{"compound": "thermal ALD of IrSi on Si-terminated IrSi(011) (b < a < c setting) using sequential IrCl(CO)₃, SiCl₄ and H₂ pulses", "system": "doses: 10 Pa for 2 s then 100 Pa for 10 s then 100 Pa for 10 s, with 5 s purges", "method": "a mean-field microkinetic model on RPBE//rev-vdW-DF2 (worse than guessing on published processes)", "remark": "this model missed its lab check; growth from the precursor alone may be false; the model has no sink for the precursor's carbon, so any that stays limits growth; some by-products' volatility is assumed; saturation is unsure, as dense layers rebuild the surface; self-limited growth, off the film's composition", "net areal density of Ir atoms added per cycle at 200 °C [atoms/nm²]": 0.81, "net areal density of Si atoms added per cycle at 200 °C [atoms/nm²]": 0.00, "net areal density of Ir atoms added per cycle at 300 °C [atoms/nm²]": 1.1, "net areal density of Si atoms added per cycle at 300 °C [atoms/nm²]": 0.00, "net areal density of Ir atoms added per cycle at 400 °C [atoms/nm²]": 4.7, "net areal density of Si atoms added per cycle at 400 °C [atoms/nm²]": 0.00}
{"compound": "CoSi2", "space_group": "Fm-3m", "system": "free-standing 1.24 nm thick (100) film, 9 atomic layers, both faces Si-terminated, with 7.1 N atoms/nm² adsorbed in an ordered layer on the top face", "method": "PBEsol on rescaled r2SCAN geometries", "remark": "not checked against measurements", "adsorption energy per N atom relative to ½ N₂ (negative = bound, no ZPE) [eV]": -1.03}
{"compound": "ZnO", "system": "substitutional Be impurity at the Zn site (BeZn), charge state 0, 1×10²⁰ defects per cm³", "method": "PBEsol (partly with r2SCAN force constants) + T-matrix and Boltzmann transport", "remark": "the same calculation in r2SCAN missed its lab check", "mode-averaged phonon scattering rate at 1.5 THz due solely to defect-induced mass disorder [ns⁻¹]": 0.58, "mode-averaged phonon scattering rate at 2 THz due solely to defect-induced mass disorder [ns⁻¹]": 1.7, "mode-averaged phonon scattering rate at 3 THz due solely to defect-induced mass disorder [ns⁻¹]": 13, "mode-averaged phonon scattering rate at 4 THz due solely to defect-induced mass disorder [ns⁻¹]": 35}
{"compound": "S at the Σ27 (115)[1-10] symmetric tilt grain boundary in fcc Cu", "system": "replacing Cu, 1.0 solute atoms per nm²", "method": "r2SCAN + Landauer transport", "remark": "this method missed its lab check on pure metals' clean boundaries; may depend on the cell's size; may not be converged; the boundary changed form in its last relaxation", "change in specific resistance relative to the clean grain boundary [fΩ m²]": 0.13, "resistance–area product (RA) [fΩ m²]": 0.252, "average probability of electron reflection [%]": 22.1, "Landauer conductance per unit area [×10¹⁵ S/m²]": 0.8791}